{"compound": "wurtzite gallium(III) arsenide(101̄0) slab", "system": "film 13.8 angstroms in thickness", "method": "PET-OMat-S+D3(BJ) (machine-learned potential)", "E_surf [J/m²]": 0.72, "lab value": "GaAs (zinc-blende, F-43m): surface energy 0.86 J/m² ((110) face)"}
{"compound": "FeRbS₂(001) slab", "space_group": "#15", "system": "film 4.8 angstroms in thickness", "method": "DFT-PBEsol", "E_surf [J/m²]": 0.56}